Simulation summary

2H-WSe2 (P63/mmc), -0.8% biaxial strain in the (0001) plane / HSE06@PBE / calculated bandgap: 1.3 eV; vs lab value: unstrained WSe2 (2H, P63/mmc): band gap 1.2 eV (bulk, indirect)
HfO₈Ti₂Zr (I4̄m2) / DFT-PBEsol / formation enthalpy: -3.3 eV per atom
LaLuO₃ (P3m1), +3% (0001) biaxial strain / MACE-MPA-0+D3(BJ) (machine-learned potential) / volume: 15 Å³ per atom
Ge₂Ni₃PdSi₂ (Pm), -0.75% (010) biaxial strain / DFT-PBE / volume: 14 Å³ per atom
ordered Sc₀.₅In₀.₅N (P4/mmm), P = 4.5 GPa / DFT-PBE / lowest optical phonon frequency at Γ (imaginary shown as negative): 150.8 cm^-1
Si₂TiW (R3̄m) / PET-OMat-S (machine-learned potential) / bulk modulus B_0: 136 GPa
NbO₈Ru₂W (P2/m), +0.8% (100) biaxial strain / PET-OMat-S (machine-learned potential) (remark: doubtful: it relaxed to a cell whose proportions differ from the given one's by over 8%) / volume: 12 Å³ per atom
cubic AsCa₃I₃ (Pm3̄m) / PET-MAD-S 1.6 (machine-learned potential) (remark: without LO-TO splitting) / top zone-centre optical mode: 180 cm^-1
Hg5Se4Te (I-4m2) / WC (remark: doubtful: it includes the strain energy of another functional's geometry) / formation enthalpy: -0.1 eV per atom
O₃SiZn (Imm2), (010)-plane biaxial strain: +2%, cell clamped out of plane / DFT-PBEsol (remark: doubtful) / E_strained − E_unstrained: 11.89 meV atom⁻¹
ThCr2Si2-type BaCo2As2 (I4/mmm), spins alternating (110) planes / DFT-PBE / volumetric mass density: 6.810 g/cc / mean nearest-neighbour distance: 2.539 angstrom
zinc-blende SiGe (F-43m) / PET-OMat-S (machine-learned potential) / shear modulus (VRH average): 53.24 GPa / VRH Young's modulus: 128.3 GPa / energy relative to the P3m1 phase: -0.33 meV atom⁻¹